Simulation summary

PET-OMAD-S+D3(BJ) (machine-learned potential) run on hexagonal BBr3 (P6_3/m, hexagonal) finished: lowest zone-center optical phonon frequency (negative if imaginary) = 42.22 cm⁻¹